Q: What does r2SCAN give for SbNb2AsO10 [Pm] (under biaxial strain of +3.6% in the (001) plane)?
A: The lattice constant a is 3.992 Å, the lattice constant b is 3.863 Å, the lattice constant c is 12.44 Å, the density is 4.699 g/cm³, the mean distance to the nearest neighbour is 1.887 Å and the shortest distance from As to its first shell of neighbours is 1.716 Å.

Task: estimate the PET-OMat-S (machine-learned potential) result for Co3Au3Sn2 [P-6m2] (-1.5% biaxial strain in the (0001) plane).
Answer: energy relative to the unstrained cell 2.747 meV/atom and mean in-plane stress, positive in tension -1.820 GPa

Q: What does r2SCAN+SOC give for cubic SrZrO3 [Pm-3m]?
A: The theoretical smallest direct gap is 4.141 eV.

Q: What does PBE give for Zn3Mg4O7 [R-3m] (R-3m chemical order, 29% hetero-pairs)?
A: The energy relative to the R3m order is -0.027 meV/atom.